- Ru (0001), bare, reaction HfI4 → HfI3* + I* at a full inhibitor layer of butanethiol (bound by BuSH → C4H9S* + ½ H2; 5.7 per nm²), less one molecule per cell,, 1.57 nm² cell, gas at 10 Pa: transition-state theory on optB88-vdW//r2SCAN+rVV10 (remark: not checked against measurements; from a constrained structure, not a true saddle; the final products' energy is unknown; the top may be a constrained point on the way into the layer; with estimated vibrations) log10 of the site-normalised net rate (s⁻¹) at 150 °C, parallel reactions not considered -32.0, log10 of the site-normalised net rate (s⁻¹) at 250 °C, parallel reactions not considered -26.2, log10 of the site-normalised net rate (s⁻¹) at 350 °C, parallel reactions not considered -22.2